Calculated properties

According to harmonic transition-state theory on optB88-vdW//rev-vdW-DF2, the reaction Ru(acac)2(CO)2* → Ru(acac)2(CO)* + CO* on Ru(0001) precovered with 7.5 H per nm² (1.59 nm² cell, acac: acetylacetonate) (remark: the same calculation in rev-vdW-DF2 missed its lab check on clean surfaces' barriers; any barrier to entering the layer is left out; may be too fast, as any rise to the separated fragments isn't counted) has a log10 of the probability of reaction per impinging gas molecule at 300 °C, provided the layer does not block it of 0.0.